DFT results

La1 Ru2 Sb2 (#139) was studied in GGA-PBEsol, where its basal-plane ρλ equals 27.82 10⁻¹⁶ Ω m², its ρ_0λ along c equals 11.20 10⁻¹⁶ Ω m², its ν_VRH equals 0.305, its longitudinal sound speed in the polycrystalline material equals 4.649 km/s, its transverse elastic wave velocity in the polycrystal equals 2.464 km/s and its Debye temperature (elastic) equals 295.2 K. Within HSE, cubic barium fluoride (#225) is found to have a calculated bandgap of 8.78 eV. Experiment gives it a band gap of 11.0 eV (cubic fluorite). Within r²SCAN, F6 Rh1 Sb1 (#148) (remark: doubtful) is found to have a lattice constant a of 5.248 Å. HfZrS3Te (P3m1) (+0.75% biaxial strain in the (0001) plane) was studied in r²SCAN+D3(BJ), where its calculated bandgap equals 0.00 eV. Within r²SCAN, C2 Ge1 Si2 Sn5 (#8) is found to have a calculated bandgap of 0.00 eV. Within r²SCAN, SbTaO4 (Pnc2) is found to have an E_form of -2.30 eV atom⁻¹. Within vdW-DF2, SrZn5 (P6/mmm) (remark: doubtful) is found to have a DOS near E_F (about ±0.2 eV) of 0.451 states/eV per atom. Cd2 Hg1 Sn2 Te5 (#44) (on the lattice of HgPb2Sn2Te5) was studied in r²SCAN, where its lowest optical-branch frequency at the BZ center (negative for an imaginary mode) equals -32.12 cm-1. Within HSE, Pd1 Ta1 (#129) (-0.8% uniaxial strain along [100]) is found to have a calculated bandgap of 0.00 eV. Within HSE, As4 Cs2 Mg3 Si1 (#21) is found to have a calculated bandgap of 1.77 eV. Within r²SCAN, AgGa2PSe2 (I-4m2) is found to have a CBM effective mass of 0.10 mₑ. Within rVV10, titanium tritelluride (TiTe3) (#11) (at 8 GPa) is found to have a calculated bandgap of 0.00 eV. Within r²SCAN, Be6 O1 S5 (#157) (+1.6% biaxial strain in the (0001) plane, other dimensions held) is found to have a mean nearest-neighbour distance of 1.938 Å, a minimum first-shell coordination distance d_min of Be of 1.725 Å and a maximum distance from Be to its first-shell neighbors of 2.086 Å. Mg1 S3 Se1 Zn3 (#38) (-1% biaxial strain in the (001) plane) was studied in r²SCAN, where its maximum distance from Se to its first-shell neighbors equals 2.453 Å and its strain along the (001) plane normal equals 1.224 %. Within PET-OMat-S+D3(BJ) (machine-learned potential), Cl4 S1 Sc4 Se3 (#42) is found to have an E_form of -2.06 eV atom⁻¹. Within r²SCAN+rVV10, Ag1 K1 O2 S2 Zn3 (#8) is found to have an E_form of -1.06 eV atom⁻¹. As2 Cd2 P1 Sb1 Si2 (#5) was studied in r²SCAN+SOC, where its E_form equals -0.15 eV atom⁻¹. Cd1 Li2 Se4 Sn1 (#121) was studied in r²SCAN, where its largest normal-mode wavenumber at the simulation cell's Brillouin-zone center equals 347.9 cm-1. Within TM, B4N2PAs (P3m1) is found to have an E_form of -0.05 eV atom⁻¹. Within optB88-vdW, β-SeO2 (Pmc21) (-1.6% biaxial strain in the (001) plane) is found to have a calculated bandgap of 3.56 eV. Ag3 Cu1 (#139) (on the lattice of Pd3Cu) was studied in r²SCAN, where its electrical resistivity at 300 K equals 1.5 μΩ·cm. HfTi2B6 (P6/mmm) was studied in HSE, where its DOS near E_F (about ±0.2 eV) equals 0.110 states/eV per atom. Within PET-OMat-S (machine-learned potential), C1 N5 Nb4 Ti2 (#156) (remark: without LO-TO splitting) is found to have a maximum zone-center phonon frequency (no LO-TO splitting) of 649 cm-1. Within r²SCAN0, C3 Ge1 Si4 (#121) (at 2.5 GPa) is found to have a calculated bandgap of 1.59 eV.